At the binary-encounter-Bethe (BEB) theory on G0W0 levels//ωB97X-D3(BJ) level, gaseous GeH3(iBu) (name: isobutylgermane) (remark: this method missed its lab check) shows a maximum total electron-impact ionization cross section of 16.5 Å².
At the harmonic transition-state theory on r2SCAN+rVV10//rev-vdW-DF2 level, Mo(CH2CHCHCH2)(CH2CHCCH2)* dissociation into Mo(CH2CHCHCH2)* and CH2CHCCH2* on Mo(110) (remark: the same calculation in rev-vdW-DF2 missed its lab check on barriers) shows a base-10 logarithm of the forward reaction rate constant in s⁻¹ at 200 °C of 4.4, a base-10 logarithm of the forward reaction rate constant in s⁻¹ at 300 °C of 6.0, a base-10 logarithm of the forward reaction rate constant in s⁻¹ at 400 °C of 7.2 and a log10 of the site-normalized backward rate constant in s⁻¹ at unit coverages, 300 °C of 2.4.
At the RPBE//r2SCAN+rVV10 level, the reaction SiH2* → SiH* + H* (decomposition of an adsorbed fragment; the group's H moves to a surface Ge atom that is bonded to its site) bridging neighbouring atoms of two dimers in one row (Ge and Ge) on otherwise bare Ge(001)-(2×1) strained −3.0% in plane (2.41 nm² cell) (remark: not checked against measurements; a state with two lone dangling bonds may have a lower, spin-polarized form) shows a ΔrE of 0.58 eV.
According to r²SCAN, Mg incorporated on the Si sublattice adjacent to Si on the C site (MgSi–SiC) in 4H-SiC (4H polytype, charge 0, on the Si site with 4 C at 1.88 to 1.89 Å and the C site with 4 Si at 1.89 Å) (remark: such values missed their lab check; the frozen core may make Si's shifts 10 to 20% too large) has a Si 2p EB(defective) − EB(pristine) in the initial-state picture for an atom 1.2 Å from the defect centre of -1.00 eV, an initial-state Si 2p core-level shift (CLS) in binding energy vs. pristine bulk, mean over 3 atoms 2.9 Å from the defect centre of -0.38 eV and an initial-state Si 2p core-level shift (CLS) in binding energy vs. pristine bulk, mean over 3 atoms 3.5 Å from the defect centre of 0.11 eV.
At the HSE level, P on Sn's site in Zn2SnO4 (P4122) (with the pure elements as reservoirs) (remark: not checked against measurements) shows a formation energy (EF = Eg/2) of -1.27 eV, an equilibrium charge state for a mid-gap Fermi level of 1 e and an energy of formation for net charge +1 with the electron chemical potential at the VBM of -2.92 eV.
According to HISS + transition-state theory with r2SCAN prefactors, H interstitial in 3:1:2 (In:Hf:Zn) amorphous In-Hf-Zn oxide (145-atom sample no. 2) (remark: a learned potential made the glass; the activation energy is too high, to judge by measurements on In-Ga-Zn oxides) has an Arrhenius activation energy of the defect diffusivity (q = +1, 100–400 °C) of 1.22 eV and a lg(D0 / cm² s⁻¹), charge state +1, Arrhenius fit over 100–400 °C of -1.2.
According to HSE06 ΔSCF on r2SCAN+rVV10 geometries, a surface N atom (bonded to 4 Al; 0.1 Å below the adsorbate-free surface's top heavy atom) beside reacted MoF6 (split into F4Mo (on Al and N) and 2 × F (on Al)) on clean (10-10) surface of AlN (coverage 1.08 per nm²) (remark: its lab check passed, but had no case like this; other products may be lower) has a N 1s binding energy (referenced to the vacuum level of the adsorbate-free surface, calibrated to one measured line) of 400.94 eV and a binding energy offset of the nitrogen 1s photoemission peak from the substrate's own peak of -0.18 eV.
According to LAK on r2SCAN geometries, the nearest metal to an H on metal at interstitial H (charge -1) in non-crystalline Ga-Zn oxide of metal composition Ga:Zn = 1:1 (remark: such values missed their lab check; a learned potential made the glass; some sites include a lasting rearrangement of the glass; most sites probably have a lower form) has a site-averaged magnitude of the ⁷¹Ga NMR quadrupolar coupling C_Q (9 such Ga sites) of 26.2 MHz, a lower end of the range of unsigned ⁷¹Ga quadrupole couplings C_Q at 9 such gallium sites of 13.1 MHz, an absolute ⁷¹Ga C_Q (highest of 9 sites where that metal is Ga) of 38.4 MHz and a ⁷¹Ga NMR C_Q magnitude spread (1σ, 9 sites where that atom is Ga) of 10.0 MHz.
According to harmonic transition-state theory on RPBE//rev-vdW-DF2, Zr(CH3)I3(ads) → ZrI3(ads) + CH3(ads) on Al-terminated ZrAl3-type ZrAl3(110) has a base-10 logarithm of the forward reaction rate constant in s⁻¹ at 200 °C of 8.1, a base-10 logarithm of the forward reaction rate constant in s⁻¹ at 300 °C of 9.0, a base-10 logarithm of the forward reaction rate constant in s⁻¹ at 400 °C of 9.7 and a log10 of the site-normalized backward rate constant in s⁻¹ at unit coverages, 300 °C of 7.8.
According to ωB97X-D3(BJ), the reactant complex of the gas-phase ligand exchange Nb((CH3)3CN)(N(CH3)2)3 + BCl3 → Nb((CH3)3CN)(N(CH3)2)2Cl + BCl2N(CH3)2 (singlet) has a B–N separation for the bond created by the reaction of 1.55 Å and a Mayer bond order of the B–N bond formed in the reaction of 0.89.
According to r2SCAN-D4/SMD//B3LYP-D4, Si-Ge bond oxidation by H2O2 + HF in water (SiGe, cluster model SiH(GeH3)2-GeH3) (3 further explicit waters, etchant at 1 mol/L, its parts already together, multistep oxidation) (remark: this method missed its lab check; ωB97M-V's barriers for Ge and SiGe are far above those from measured etch rates) has an overall free-energy barrier ΔG‡ (25 °C, largest climb from the reactants or any earlier minimum) of 110.6 kJ mol⁻¹ and a log10 of the Eyring rate constant per bond (s⁻¹) at 25 °C and 1 M preassociated etchant of -6.6.
At the DD-r2SCAN + one-dimensional multiphonon theory with HSE06 coupling level, Mg on Si's site next to Si on N's site in beta-Si3N4 (P63/m) (on the N site with 3 Si neighbours at a mean 1.74 Å, net spin 1 μB at charge -2 and 0 μB at charge -3) (remark: the pair isn't bound at some charges; the repulsion is overstated; depends on where the coupling is taken; such values missed their lab check badly, and real capture can be far faster) shows an electron-capture cross section of the -2 charge state at 300 K, direct multiphonon process of 7.4e-21 cm².
According to HSE06 on r2SCAN geometries, an O atom (bonded to 1 Ga and 2 Zn at 1.82 to 1.96 Å) (the higher in coupling of 2 such) in amorphous Ga-Zn oxide (Ga:Zn = 1:2) (defect-free, quenched sample 5) (remark: such values missed their lab check; a learned potential made the glass) has a nuclear quadrupole coupling constant C_Q of ¹⁷O of 5.19 MHz.
According to r²SCAN, Ti at the Σ3 (112)[1-10] symmetric tilt grain boundary of bcc W (one solute atom per 0.74 nm²) (remark: not checked against measurements) has a surface binding energy of the solute relative to a substitutional site in bulk W, negative for binding, at the most stable site on either fracture surface of -0.31 eV.
According to GGA-PBEsol, a 2-atom Nb cluster on hydroxylated monoclinic HfO2(-111), with 2.3 terminal OH and 2.3 bridging OH per nm² (unreacted with the surface) (remark: the same calculation in r2SCAN+rVV10 missed its lab check; rests on an intact structure that is metastable against reacting with the surface; the heaped form may be barely stable, or a saddle) has an energy difference between heaped or upright and flat-lying structures (former minus latter) of 2.02 eV.
According to B2GP-PLYP-D3(BJ)//ωB97X-D3(BJ), the gas-phase dissociative electron attachment e⁻ + MgCp(vinyl) → Mg(vinyl) + Cp⁻ (remark: not checked against measurements) has a thermodynamic threshold (T = 0 K) of 1.80 eV.